Computed values

1. reaction N2H4* → 2 NH2* on Mo(110) precovered with 1.1 PhEt per nm², 1.75 nm² cell, PhEt: ethylbenzene: harmonic transition-state theory on r2SCAN+rVV10//rev-vdW-DF2 (remark: the same calculation in rev-vdW-DF2 missed its lab check on clean surfaces' barriers; any barrier to entering the layer is left out) log10 of the reactive sticking probability at 300 °C, assuming no blocking by the layer 0.0